DFT results

LiGd [P4/nmm, no. 129] was studied in r²SCAN, where its net magnetic moment μ equals 0.00 Bohr magnetons per atom.